compound	system	theory	bond length d_F–Si of the additional bond between the two reacting species [angstrom]	F-Si Mayer bond order (extra bond between the reactants)	net Hirshfeld charge on the first reactant moiety [e]	spin density summed over the first reactant's atoms
precursor complex in the gas-phase ligand metathesis of IrH2F4 with SiH4 giving IrH3F3 and SiH3F	doublet spin state	ωB97X-D3(BJ)	2.13	0.35	-0.16	0.05